r²SCAN+rVV10 run on a free-standing (110) film of 6 cation layers cut from tetragonal (P42/nmc) HfO2, indexed on a 3.6 × 3.6 × 5.2 Å cell, with 2 × (O replaced by NH) on each face per 26 Å² cell (remark: not checked against measurements; it may have no barrier to the lower form; sensitive to the arrangement of H; only metastable) finished: magnitude of the difference between its faces' vacuum levels = 0.00 eV
r²SCAN-D4//ωB97X-D3(BJ) run on the gas-phase dissociative ionization e⁻ + Si(SiH3)Cl3 → SiCl3 + SiH3⁺ + 2 e⁻ (remark: not checked against measurements) finished: thermochemical threshold energy at 0 K = 11.37 eV
r²SCAN+rVV10 run on rearranged form of amorphous InGaZnO4 with OH, after adsorbing 5.2 HF per nm², removal of one surface atom as GaF3(g), 1.16 nm² cell (remark: not checked against measurements; a rebuilt layer, which a real surface needn't reach; an upper bound; one patch of a glass that a learned potential made) finished: removal energy (at the easiest site found, with any ligands taken from the surface) = 4.98 eV
r²SCAN+rVV10 run on isolated slab with 5 metal-atom layers built from bulk ferroelectric Pca21 ZrO2 in the (110) orientation, polar along c, both faces bare (remark: not checked against measurements) finished: spacing between cation layers 1 and 2 (counted from the face with the higher vacuum level) = 1.860 Å, spacing between cation layers 2 and 3 (counted from the face with the higher vacuum level) = 1.630 Å, spacing between cation layers 3 and 4 (counted from the face with the higher vacuum level) = 2.160 Å, spacing between cation layers 4 and 5 (counted from the face with the higher vacuum level) = 1.359 Å